First-principles data

We ran PBEsol (partly with r²SCAN force constants) + T-matrix and Boltzmann transport on a substitutional zirconium impurity (Zr_C) in cubic diamond (carbon) (neutral, 1e20 defects/cm³) (remark: the same calculation in r2SCAN missed its lab check; from a small supercell, whose images affect the defect strongly) and found that its lattice thermal conductivity at 300 K (with only the defect's mass change) is 565 W/(m K) and its lattice thermal conductivity at 300 K (with only the defect's force-constant change) is 719 W/(m K).

We ran r²SCAN + T-matrix and Boltzmann transport on a hydrogen dopant on an oxygen site (H_O) in alpha-aluminum oxide (R-3c) (charge +1, no free-carrier scattering, 1e20 defects/cm³, averaged over directions) (remark: this method missed its lab check on dopants that give free carriers) and found that its lattice thermal conductivity at 300 K (with only the defect's mass change) is 39.1 W/(m K).

We ran r²SCAN + T-matrix and Boltzmann transport on a substitutional zirconium impurity (Zr_Si) in Si (silicon) (neutral, Zr relaxed off the site) (remark: this method missed its lab check) and found that its lattice thermal conductivity at 300 K (1e17 defects/cm³) is 164 W/(m K), its lattice thermal conductivity at 300 K (1e18 defects/cm³) is 157 W/(m K), its lattice thermal conductivity at 300 K (1e19 defects/cm³) is 123 W/(m K) and its lattice thermal conductivity at 300 K (1e20 defects/cm³) is 62.0 W/(m K).

When an erbium dopant on a silicon site (Er_Si) in 4H-silicon carbide (4H polytype, quasi-cubic (k) Si site, charge -1, no free-carrier scattering, 1e20 defects/cm³, averaged over directions) is calculated with HSE06 (partly with r²SCAN force constants) + T-matrix and Boltzmann transport (remark: the same calculation in r2SCAN missed its lab check on dopants that give free carriers; the defect's scattering is probably a little low; from a small supercell, whose images affect the defect strongly), the lattice thermal conductivity at 300 K (free paths limited by boundaries to 20 nm) is 26.1 W/(m K), the lattice thermal conductivity at 300 K (free paths limited by boundaries to 100 nm) is 55.6 W/(m K) and the lattice thermal conductivity at 300 K (free paths limited by boundaries to 1000 nm) is 84.2 W/(m K).

We ran HSE06 (partly with r²SCAN force constants) + T-matrix and Boltzmann transport on a barium dopant on a gallium site (Ba_Ga) in GaN (gallium nitride) (charge -1, no free-carrier scattering, 1e20 defects/cm³) (remark: the same calculation in r2SCAN missed its lab check on dopants that give free carriers; the defect's scattering is probably a little low; from a small supercell, whose images affect the defect strongly) and found that its lattice thermal conductivity at 300 K (perpendicular to c) is 83.8 W/(m K) and its lattice thermal conductivity at 300 K (along c) is 79.9 W/(m K).

When an aluminum dopant on a boron site (Al_B) in zinc-blende boron nitride (neutral, 1e20 defects/cm³) is calculated with r²SCAN + T-matrix and Boltzmann transport (remark: this method missed its lab check), the lattice thermal conductivity at 300 K (with only the defect's mass change) is 534 W/(m K) and the lattice thermal conductivity at 300 K (with only the defect's force-constant change) is 549 W/(m K).

We ran HSE06 (partly with r²SCAN force constants) + T-matrix and Boltzmann transport on a beryllium dopant on an indium site (Be_In) in InAs (indium arsenide) (charge -1, no free-carrier scattering, 1e20 defects/cm³) (remark: the same calculation in r2SCAN missed its lab check on dopants that give free carriers) and found that its lattice thermal conductivity at 300 K (with only the defect's mass change) is 21.1 W/(m K).

We ran HSE06 (partly with r²SCAN force constants) + T-matrix and Boltzmann transport on a phosphorus dopant on a gallium site (P_Ga) in corundum-type gallium(III) oxide (charge +2, no free-carrier scattering, 1e20 defects/cm³, averaged over directions) (remark: the same calculation in r2SCAN missed its lab check on dopants that give free carriers; the defect's scattering is probably a little low) and found that its lattice thermal conductivity at 300 K (with only the defect's force-constant change) is 13.5 W/(m K).

We ran PBEsol (partly with r²SCAN force constants) + T-matrix and Boltzmann transport on a lanthanum dopant on an aluminum site (La_Al) in AlN (aluminum nitride) (neutral, 1e20 defects/cm³, averaged over directions) (remark: the same calculation in r2SCAN missed its lab check; from a small supercell, whose images affect the defect strongly) and found that its lattice thermal conductivity at 300 K (with only the defect's mass change) is 122 W/(m K) and its lattice thermal conductivity at 300 K (with only the defect's force-constant change) is 128 W/(m K).

When a sodium dopant on a gallium site (Na_Ga) in rhombohedral ZnInGaO4 (indium gallium zinc oxide) (R3m) (ordered model, charge -2, no free-carrier scattering, 1e20 defects/cm³) is calculated with r²SCAN + T-matrix and Boltzmann transport (remark: this method missed its lab check on dopants that give free carriers; the defect's scattering is probably a little low; the real, disordered material conducts heat much less well), the lattice thermal conductivity at 300 K (perpendicular to c) is 23.1 W/(m K) and the lattice thermal conductivity at 300 K (along c) is 17.4 W/(m K).

When a potassium dopant on an indium site (K_In) in bixbyite indium(III) oxide (S6-symmetric In site, charge -2, no free-carrier scattering, 1e20 defects/cm³) is calculated with HSE06 (partly with r²SCAN force constants) + T-matrix and Boltzmann transport (remark: the same calculation in r2SCAN missed its lab check on dopants that give free carriers; the defect's scattering is probably a little low), the lattice thermal conductivity at 300 K (free paths limited by boundaries to 20 nm) is 3.50 W/(m K), the lattice thermal conductivity at 300 K (free paths limited by boundaries to 100 nm) is 5.60 W/(m K) and the lattice thermal conductivity at 300 K (free paths limited by boundaries to 1000 nm) is 9.18 W/(m K).

When a vanadium dopant on a silicon site in β-silicon nitride (charge -1, 2 unpaired electrons, no free-carrier scattering, 1e20 defects/cm³, averaged over directions) is calculated with PBEsol (partly with r²SCAN force constants) + T-matrix and Boltzmann transport (remark: the same calculation in r2SCAN missed its lab check on dopants that give free carriers; the defect's scattering is probably a little low; leaves out scattering by the defect's spin or reorientation; this method makes the pure crystal's conductivity far too high), the lattice thermal conductivity at 300 K (free paths limited by boundaries to 20 nm) is 16.1 W/(m K), the lattice thermal conductivity at 300 K (free paths limited by boundaries to 100 nm) is 28.5 W/(m K) and the lattice thermal conductivity at 300 K (free paths limited by boundaries to 1000 nm) is 45.3 W/(m K).